DFT results

## amorphous oxide with a metal composition of In:Ga:Zn = 1:2:1, O atom (bonded to 1 In, 1 Ga and 1 Zn at 1.85 to 2.27 Å), defect-free, quenched sample 6
DFT-r2SCAN results
remark: such values missed their lab check; a learned potential made the glass
quadrupole coupling C_Q of ¹⁷O: 5.32 MHz
field-gradient asymmetry η: 0.88